Q: What does RPBE on rescaled r2SCAN geometries give for a freestanding [110]-oriented nanowire, 1.99 nm in diameter, of Cu (Fm-3m) (69 atoms per repeat, 300 K, current along the wire) (remark: not checked against measurements; the k-mesh may miscount a channel)?
A: The ballistic conductance at E − E_F = -0.2 eV is 44.4 G₀, the ballistic conductance at E − E_F = -0.1 eV is 43.9 G₀, the ballistic conductance at E − E_F = +0.1 eV is 47.2 G₀ and the ballistic conductance at E − E_F = +0.2 eV is 47.0 G₀.

Q: What does RPBE on rescaled r2SCAN geometries give for a freestanding [010]-oriented nanowire, 0.85 nm in diameter, of TiSi (Pnma) (14 atoms per repeat, as Ti7Si7, 300 K, current along the wire) (remark: not checked against measurements)?
A: The ballistic conductance at E − E_F = -0.2 eV is 3.17 G₀, the ballistic conductance at E − E_F = -0.1 eV is 3.09 G₀, the ballistic conductance at E − E_F = +0.1 eV is 3.27 G₀ and the ballistic conductance at E − E_F = +0.2 eV is 2.22 G₀.

Task: estimate the DFT (r2SCAN) result for a freestanding [010]-oriented nanowire, 0.46 nm in diameter, of PtSi (Pnma) (4 atoms per repeat, as Pt2Si2, 300 K, current along the wire) (remark: not checked against measurements; the relaxation wasn't fully converged; magnetic here, unlike the bulk, perhaps spuriously; functionals differ widely on its moments; its moments gain little, and may vanish with more k-points).
Answer: ballistic conductance G_b 2.73 G₀, Sharvin conductance per unit area 1.27 ×10¹⁵ S/m², bulk-normalized ballistic conductance per area 2.95, ratio of electrical conductivity to that of the bulk for a common constant relaxation time 2.80 and percentage of ballistic conductance carried by majority-spin electrons 55 %

Q: What does DFT (r2SCAN) give for a free-standing 1.15 nm diameter [10-10] nanowire of Ru (P63/mmc) (36 atoms per repeat, 300 K, current along the wire) (remark: not checked against measurements; magnetic here, unlike the bulk, perhaps spuriously; functionals differ widely on its moments)?
A: The ballistic conductance G_b is 7.15 G₀, the Sharvin conductance per unit area is 0.533 ×10¹⁵ S/m², the bulk-normalized ballistic conductance per area is 0.379, the ratio of electrical conductivity to that of the bulk for a common constant relaxation time is 0.126 and the percentage of ballistic conductance carried by majority-spin electrons is 54 %.

Q: What does DFT (r2SCAN) give for a freestanding [111]-oriented nanowire, 0.44 nm in diameter, of RuAl (Pm-3m) (6 atoms per repeat, as Al3Ru3, 300 K, current along the wire) (remark: not checked against measurements; magnetic here, unlike the bulk, perhaps spuriously)?
A: The ballistic conductance G_b is 1.89 G₀, the Sharvin conductance per unit area is 0.952 ×10¹⁵ S/m², the bulk-normalized ballistic conductance per area is 0.686, the ratio of electrical conductivity to that of the bulk for a common constant relaxation time is 0.495 and the percentage of ballistic conductance carried by majority-spin electrons is 35 %.

Task: estimate the r2SCAN on rescaled PBEsol geometries result for a freestanding [10-10]-oriented nanowire, 0.56 nm in diameter, of Co (P63/mmc) (10 atoms per repeat, 300 K, current along the wire) (remark: not checked against measurements; a lower magnetic state may have been missed).
Answer: ballistic conductance at E − E_F = -0.2 eV 3.56 G₀, ballistic conductance at E − E_F = -0.1 eV 4.23 G₀, ballistic conductance at E − E_F = +0.1 eV 4.23 G₀ and ballistic conductance at E − E_F = +0.2 eV 4.68 G₀

Task: estimate the PBEsol on rescaled r2SCAN geometries result for a free-standing 0.48 nm diameter [110] nanowire of Au (Fm-3m) (3 atoms per repeat, 300 K, current along the wire) (remark: not checked against measurements).
Answer: ballistic conductance at E − E_F = -0.2 eV 2.96 G₀, ballistic conductance at E − E_F = -0.1 eV 3.00 G₀, ballistic conductance at E − E_F = +0.1 eV 3.00 G₀ and ballistic conductance at E − E_F = +0.2 eV 3.01 G₀

Task: estimate the DFT (r2SCAN) result for a free-standing 0.58 nm diameter [100] nanowire of TiSi2 (Fddd) (with a the shortest axis and c the longest, 9 atoms per repeat, as Ti3Si6, 300 K, current along the wire) (remark: not checked against measurements; partly reconstructed from the ideal cut; magnetic here, unlike the bulk, perhaps spuriously; gapped, so only thermal carriers conduct and the value is very unsure; a lower magnetic state may have been missed).
Answer: ballistic conductance G_b 0.0074 G₀, Sharvin conductance per unit area 0.0022 ×10¹⁵ S/m², bulk-normalized ballistic conductance per area 0.0033 and ratio of electrical conductivity to that of the bulk for a common constant relaxation time 0.0011

Q: What does RPBE on rescaled r2SCAN geometries give for a freestanding [100]-oriented nanowire, 1.25 nm in diameter, of NbAs (I41md) (24 atoms per repeat, as Nb12As12, 300 K, current along the wire) (remark: not checked against measurements; partly reconstructed from the ideal cut; functionals differ widely on its moments; its moments gain little, and may vanish with more k-points)?
A: The ballistic conductance at E − E_F = -0.2 eV is 4.42 G₀, the ballistic conductance at E − E_F = -0.1 eV is 3.15 G₀, the ballistic conductance at E − E_F = +0.1 eV is 2.98 G₀ and the ballistic conductance at E − E_F = +0.2 eV is 2.75 G₀.

Task: estimate the r2SCAN on rescaled PBEsol geometries result for a freestanding [100]-oriented nanowire, 1.25 nm in diameter, of Pt (Fm-3m) (32 atoms per repeat, 300 K, current along the wire) (remark: not checked against measurements).
Answer: ballistic conductance at E − E_F = -0.2 eV 15.1 G₀, ballistic conductance at E − E_F = -0.1 eV 15.5 G₀, ballistic conductance at E − E_F = +0.1 eV 18.6 G₀ and ballistic conductance at E − E_F = +0.2 eV 15.7 G₀

Q: What does PBEsol + non-self-consistent spin-orbit coupling on rescaled r2SCAN geometries give for a freestanding [110]-oriented nanowire, 0.43 nm in diameter, of W (Im-3m) (4 atoms per repeat, 300 K, current along the wire) (remark: not checked against measurements)?
A: The ballistic conductance G_b is 3.00 G₀, the Sharvin conductance per unit area is 1.65 ×10¹⁵ S/m², the bulk-normalized ballistic conductance per area is 2.01 and the ratio of electrical conductivity to that of the bulk for a common constant relaxation time is 1.19.

Q: What does PBEsol on rescaled r2SCAN geometries give for a freestanding [110]-oriented nanowire, 0.86 nm in diameter, of RhSi (P213) (30 atoms per repeat, as Rh15Si15, 300 K, current along the wire) (remark: not checked against measurements; functionals differ widely on its moments; the k-mesh may miscount a channel)?
A: The ballistic conductance G_b is 1.39 G₀, the Sharvin conductance per unit area is 0.186 ×10¹⁵ S/m², the bulk-normalized ballistic conductance per area is 1.85 and the ratio of electrical conductivity to that of the bulk for a common constant relaxation time is 0.781.

Task: estimate the RPBE on rescaled r2SCAN geometries result for a freestanding [111]-oriented nanowire, 1.18 nm in diameter, of PtAl (P213) (64 atoms per repeat, as Al32Pt32, 300 K, current along the wire) (remark: not checked against measurements; the k-mesh may miscount a channel).
Answer: ballistic conductance at E − E_F = -0.2 eV 3.19 G₀, ballistic conductance at E − E_F = -0.1 eV 3.07 G₀, ballistic conductance at E − E_F = +0.1 eV 2.81 G₀ and ballistic conductance at E − E_F = +0.2 eV 2.71 G₀

Q: What does DFT (r2SCAN) give for a freestanding [100]-oriented nanowire, 0.87 nm in diameter, of Al (Fm-3m) (15 atoms per repeat, 300 K, current along the wire) (remark: not checked against measurements)?
A: The ballistic conductance at E − E_F = -0.2 eV is 8.79 G₀, the ballistic conductance at E − E_F = -0.1 eV is 8.23 G₀, the ballistic conductance at E − E_F = +0.1 eV is 7.62 G₀ and the ballistic conductance at E − E_F = +0.2 eV is 8.08 G₀.

Q: What does PBEsol + non-self-consistent spin-orbit coupling on rescaled r2SCAN geometries give for a freestanding [110]-oriented nanowire, 0.95 nm in diameter, of TaAs (I41md) (20 atoms per repeat, as Ta10As10, 300 K, current along the wire) (remark: not checked against measurements; partly reconstructed from the ideal cut)?
A: The ballistic conductance G_b is 1.55 G₀, the Sharvin conductance per unit area is 0.170 ×10¹⁵ S/m², the bulk-normalized ballistic conductance per area is 4.76 and the ratio of electrical conductivity to that of the bulk for a common constant relaxation time is 2.24.

Q: What does RPBE on rescaled r2SCAN geometries give for a freestanding [100]-oriented nanowire, 0.46 nm in diameter, of NiAl (Pm-3m) (4 atoms per repeat, as Al2Ni2, 300 K, current along the wire) (remark: not checked against measurements; the relaxation wasn't fully converged; its moments gain little, and may vanish with more k-points)?
A: The ballistic conductance at E − E_F = -0.2 eV is 2.27 G₀, the ballistic conductance at E − E_F = -0.1 eV is 3.24 G₀, the ballistic conductance at E − E_F = +0.1 eV is 4.70 G₀ and the ballistic conductance at E − E_F = +0.2 eV is 4.88 G₀.